First-principles data

According to HSE06 ΔSCF on r2SCAN+rVV10 geometries, a B atom (in BCl2; bonded to 2 Cl, and to Ge of the surface) of reacted BCl3 (split into BCl2 (on Ge) and Cl (on Si)) on bare Si0.5Ge0.5(100) in the p(2×2) buckled-dimer reconstruction (at a coverage of 0.82/nm²) (remark: its lab check passed, but had no case like this; one random arrangement of the alloy; other products may be lower; less sure, as electrons probably drifted into a level that the hole pulls down) has a core-level B 1s binding energy (from the vacuum level of the adsorbate-free surface, calibrated to one measured line) of 196.26 eV.
At the PBEsol ΔSCF on r2SCAN+rVV10 geometries level, a B atom (bonded to 3 C, and to O of the surface) of intact adsorbed BMe3 on clean α-Al2O3(0001) surface (at a coverage of 0.73/nm²) (remark: its lab check passed, but had no case like this) shows a core-level B 1s binding energy (from the vacuum level of the adsorbate-free surface, calibrated to one measured line) of 195.32 eV.